Task: estimate the HSE06 result for Sr₂CuZn in R3m, no. 160 (+3.6% axial strain in the [11-20] direction) (remark: without LO-TO splitting).
Answer: top optical phonon 152 cm-1

Q: What does mBEEF give for LiTiIrSn in F-43m, no. 216 (lattice parameters set to LiHfIrSn values)?
A: The theoretical band gap is 1.18 eV.

Task: estimate the PBEsol result for CdZn₄S₄Se in I-4m2, no. 119.
Answer: mean electron mass 0.14 m_e

Q: What does optPBE-vdW give for Cu₂Sc₂STe₃ in C2, no. 5 (+1.5% equibiaxial strain in (100))?
A: The theoretical band gap is 0.00 eV.

Task: estimate the HSE06 result for Sc₂CoAg in P4/mmm, no. 123 (pressure: 3 GPa).
Answer: theoretical band gap 0.00 eV

Task: estimate the LDA result for Y₂ZnGeO₆ in R3, no. 146.
Answer: energy of formation -2.88 eV/atom

Task: estimate the HSE06 result for Cu3Ni2 in C2/m (on the lattice of Mo3Ni2).
Answer: theoretical band gap 0.00 eV

Task: estimate the CHGNet 0.3.0 (machine-learned potential) result for NaRuO₃ in R-3c, no. 167.
Answer: lowest optical phonon at the zone centre (negative if imaginary) 67.84 cm⁻¹

Q: What does HSE06 give for ScFeCo₂C in P4/mmm, no. 123 (remark: doubtful)?
A: The volume is 12.3 Å³/atom.

Q: What does PBEsol give for Mg₂Cd₄SeTe₅ in P3m1, no. 156 (remark: without LO-TO splitting)?
A: The top optical phonon is 297 cm-1.

Q: What does PBEsol give for Hf₅BN₄ in I4/m, no. 87 (pressure: 1.5 GPa)?
A: The density of states within about 0.2 eV of the Fermi level is 0.252 states/eV per atom.

Task: estimate the PBEsol result for MgAl2GeN4 in Pm.
Answer: static permittivity 9.1

Q: What does rev-vdW-DF2 give for 1T-hafnium disulphide in P-3m1, no. 164 (+0.5% equibiaxial strain in (0001))?
A: The energy relative to the unstrained cell is 0.471 meV/atom and the mean in-plane stress, positive in tension is 0.810 GPa.

Q: What does r2SCAN give for AlSn₃Cu₂ in Fmm2, no. 42?
A: The density is 7.378 g/cm³, the mean distance to the nearest neighbour is 2.756 Å, the lattice constant a is 5.475 Å, the lattice constant b is 9.143 Å, the lattice constant c is 9.176 Å and the mean distance from Al to its 15 nearest neighbours is 3.196 Å.

Task: estimate the optB86b-vdW result for Au₃Ag in I4/mmm, no. 139.
Answer: theoretical band gap 0.00 eV

Q: What does r2SCAN give for Zr₆N in P-31m, no. 162?
A: The energy of formation is -0.59 eV/atom.

Task: estimate the PBEsol result for Ga₃B₂Sb₅ in R3m, no. 160.
Answer: theoretical band gap 0.00 eV

Task: estimate the r2SCAN result for Ti₃WAl₂ in P4/mmm, no. 123.
Answer: density of states within about 0.2 eV of the Fermi level 0.592 states/eV per atom, Drude plasma energy (mean over directions) 2.796 eV, Drude plasma energy (in the basal plane) 3.245 eV, Drude plasma energy (along c) 1.542 eV, resistivity times mean free path, ρλ (mean over directions) 18.88 10⁻¹⁶ Ω m² and resistivity times mean free path, ρλ (in the basal plane) 14.74 10⁻¹⁶ Ω m²

Q: What does r²SCANh give for Ga3NAs2 in I-4m2?
A: The volume is 18.2 Å³/atom.

Task: estimate the r2SCAN result for CrB-type calcium monosilicide (-3% axial strain in the [100] direction).
Answer: density of states within about 0.2 eV of the Fermi level 0.385 states/eV per atom, mean Fermi velocity 4.176 10⁵ m/s, Drude plasma energy (mean over directions) 3.015 eV, resistivity times mean free path, ρλ (mean over directions) 27.54 10⁻¹⁶ Ω m², energy relative to the unstrained cell 6.233 meV/atom and uniaxial stress, positive in tension -2.811 GPa

Task: estimate the HSE06 result for BeCdZn₂Te₄ in R3m, no. 160.
Answer: theoretical band gap 2.04 eV

Task: estimate the B3LYP result for alpha-B in R-3m.
Answer: theoretical smallest direct gap 3.149 eV
In experiments on B (amorphous), the smallest direct gap is 2.08 eV (298 K, onset of direct absorption, tentative assignment, 0.37 um film, optical absorption).

Task: estimate the B3LYP result for Cu₂GeSSe₂ in Cmc2₁, no. 36 (-1.2% equibiaxial strain in (010)).
Answer: theoretical smallest direct gap 1.381 eV

Q: What does r²SCAN+SOC give for CrMo₃Ru₂ in R-3m, no. 166 (-2.4% equibiaxial strain in (11-20))?
A: The volume is 14.2 Å³/atom.

Q: What does optB88-vdW give for Si₆GeCSn₄ in C2, no. 5?
A: The density of states within about 0.4 eV of the Fermi level is 0.136 states/eV per atom.

Task: estimate the HSE06 result for Pd₂AgCu₃ in P4/mmm, no. 123.
Answer: theoretical band gap 0.00 eV

Task: estimate the r²SCAN+D3(BJ) result for ordered CaI₁.₂₅Cl₀.₇₅ in Cm, no. 8 (remark: doubtful).
Answer: mean electron mass 1.03 m_e

Task: estimate the MACE-MPA-0+D3(BJ) (machine-learned potential) result for Zn₅S₂SeTe₂ in R3m, no. 160.
Answer: energy of formation -0.58 eV/atom

Task: estimate the r2SCAN result for MoPt in P4/mmm, no. 123.
Answer: density 15.91 g/cm³, mean distance to the nearest neighbour 2.711 Å, lattice constant a 2.711 Å, lattice constant c 4.135 Å and mean distance from the Pt site to its 12 nearest neighbours 2.783 Å
As measured, MoPt (phase not stated) has a density of 15.7 g/cm³ (approximate).

Task: estimate the PBEsol result for AuBiS₂ in R-3m, no. 166 (remark: without LO-TO splitting).
Answer: top optical phonon 395 cm-1

Task: estimate the HISS+SOC result for strontium nitride hydride (Sr₂NH) in P-3m1, no. 164.
Answer: volume 19.6 Å³/atom

Q: What does LDA give for Sr₅CaAg₄In₂ in C2/m, no. 12?
A: The energy of formation is -0.37 eV/atom.